Simulation summary

optB88-vdW//rev-vdW-DF2 predicts that the reaction RuH* + H* → Ru* + H2* on Ru/Si-terminated CsCl-type RuSi(110) (remark: this method puts whole depositions too far uphill) has a ΔE_rxn (species adsorbed separately) of 0.36 eV. rev-vdW-DF2 on r2SCAN+rVV10 geometries predicts that one W atom on unsupported monolayer h-BN with a hole formed by removing one N and its three neighbours, its 6 rim atoms each bonded to one H (remark: the same calculation in r2SCAN+rVV10 missed its lab check) has an E_sheet + E_free atom − E_sheet+atom at the most stable site of 0.41 eV, a saddle-point energy for passing through, measured from the free-atom limit of 0.27 eV, an energy at the most stable site relative to an adatom on the pristine sheet of -0.07 eV and an energy difference between the penetration transition state and an adatom on the pristine sheet, positive if the transition state is higher of 0.62 eV. DD-PBE0 gives chlorine substituting for oxygen in amorphous indium gallium zinc oxide (In:Ga:Zn = 4:2:3) (Fermi level at the conduction band minimum, against ½Cl2 and ½O2) (remark: a learned potential made the glass; not checked against measurements) a site-to-site standard deviation of the formation energy in charge state +1 of 0.62 eV. ωB97X-D3(BJ) predicts that the vapor-phase conversion of GaF₃ and SiH₂Cl₂ into GaHF₂ and SiHCl₂F by exchange of ligands has a r(Ga–H) for the bond formed in the first product of 1.54 angstrom, a Ga-H Mayer BO (bond formed, product 1) of 0.97, a q_Ga (Hirshfeld, product 1) of 0.68 e, a new Si–F bond length in the second product of 1.59 angstrom, a BO_Mayer(Si–F) of the new bond in product 2 of 1.15 and a Hirshfeld (stockholder) charge on the second product's Si atom of 0.43 e. B2GP-PLYP-D3(BJ)//ωB97X-D3(BJ) gives the gas-phase dissociative electron attachment e⁻ + W(CO)4(OH2) → W(CO)4⁻ + H2O (remark: not checked against measurements) a thermochemical onset at 0 K of -0.77 eV. HSE06 on r2SCAN geometries gives an O atom (bonded to 2 Ga and 1 Zn; 3.94 Å from the defect) at interstitial H (charge -1; as a hydroxyl; nearest metals Ga at 2.4 Å, In at 2.5 Å, In at 2.7 Å, In at 2.9 Å and In at 3.1 Å) in amorphous InGaZnO4 (remark: such values missed their lab check; a learned potential made the glass; metals trap two of the electrons, and in HSE06 such forms are almost never as stable as charge +1; includes a lasting rearrangement of the glass) a C_Q (e²qQ/h) of ¹⁷O of 5.72 MHz. PBEsol ΔSCF on HSE06 geometries gives an O atom (bonded to 3 Si at 1.76 to 1.84 Å; 2.8 Å from the defect's centre; 2.9 Å into the amorphous SiO2 from the interface at the Ga face (0001) of GaN) at an O vacancy (charge +2; 4.4 Å into the amorphous SiO2 from the interface at the Ga face (0001) of GaN) in a stack of SiO₂ on polar GaN surfaces (remark: atoms' shifts narrowly missed their lab check; one small model of the interface; includes a wider rearrangement of the stack; atoms move off their sites; the defect has rebonded away from its first site) an O 1s binding energy shift relative to the average inside the defect-free amorphous SiO₂ of 1.76 eV, an initial-state contribution to the O 1s core-level shift relative to the mean line position inside defect-free amorphous SiO₂ of 2.42 eV and a final-state shift ΔE_FS(O 1s) vs. the mean line inside a-SiO₂ without the defect of -0.66 eV. r2SCAN ΔSCF on r2SCAN+rVV10 geometries gives a Cl atom (bonded to Si of the surface) of reacted SiH3Cl (split into SiH3 (on Si) and Cl (on Si)) on bare Si(100) slab with p(2×2) dimer buckling (coverage 0.85 per nm²) (remark: its lab check passed, but had no case like this; other products may be lower) a binding energy E_b of the chlorine 2p3/2 level with respect to the vacuum level of the surface without adsorbates (calibrated to one measured line) of 204.02 eV. r2SCAN-D4/SMD//B3LYP-D4 predicts that neutral Si–N hydrolysis of Si(NH₂)F₂-N(SiH₃)₂ (Si3N4 cluster model) in water (3 further explicit waters, in pure water, associative path) (remark: this method missed its lab check) has a complexation free energy at 25 °C (reactant complex minus separated reactants) of 18.6 kJ mol⁻¹, a Gibbs free energy change at 25 °C from the separated reactants to transition state 1 (Si-O bond-forming step) of 33.0 kJ mol⁻¹, a Gibbs free energy at 25 °C of adduct intermediate Int1 referenced to the infinitely separated reactants of 19.6 kJ mol⁻¹, a free energy of the second transition state (3 hydrogen transfers) with respect to the isolated reactants at 25 °C of 12.8 kJ mol⁻¹, a ΔG(IM2) relative to isolated reactants (adduct, T = 25 °C) of -25.7 kJ mol⁻¹ and a Gibbs energy of the third activated complex (Si-O bond forming) minus the summed Gibbs energies of the individual reactants at 25 °C of -8.0 kJ mol⁻¹. r2SCAN+rVV10 predicts that the reaction Si-O + HCl → Si-Cl + H-O of one molecule with one Si-O bond in phosphosilicate glass with one P to eight Si (modelled as Si32P4O74) (at one 1.61 Å bond picked as typical, with the attacked Si bonded to 4 O, and the leaving O to 2 Si at an angle of 158° to the bond, before the molecule comes) (remark: the glass is a bond-switching model) has a Bader charge on the attacked Si atom of 3.27 e and an AIM charge on the departing oxygen atom of -1.64 e. r2SCAN+rVV10 gives the reaction O-H* + O-Hf(NMe2)3* → (O)2Hf(NMe2)2* + HNMe2 (later ligand exchange; following O-H* + Hf(NMe2)4 → O-Hf(NMe2)3* + HNMe2; the grafted Hf is bonded to two O and one OH of the surface) on hydroxylated monoclinic HfO2(001), with 7.6 bridging OH per nm² (1.06 nm² cell) a ZPE correction to E_a of -0.13 eV and a ZPE correction to the reaction energy, with separated products as the final state of -0.04 eV. transition-state theory on optB88-vdW//r2SCAN+rVV10 gives the reaction [CH3O]* + Hf(NMe2)4 → NMe2* + [CH3O]Hf(NMe2)3 (Hf(NMe2)4 = tetrakis(dimethylamido)hafnium) at a full inhibitor layer of trimethoxy(propyl)silane (bound by Si(nPr)(OMe)3 → SiC5H13O2* + CH3O*; 1.7 per nm²) on clean TiN(100) (1.78 nm² cell, gas at 10 Pa) (remark: not checked against measurements; an unconfirmed saddle; its electronic state is in doubt; with estimated vibrations) a k_B T² d ln k/dT for the reaction from the adsorbed state at 250 °C of 1.03 eV and a base-10 logarithm of the unimolecular rate constant from the adsorbed state in s⁻¹ at 250 °C of -2.1.